1. TaTiN2 (P4/mmm), neutral N monovacancy, N-rich growth conditions: r2SCAN formation enthalpy 1.41 eV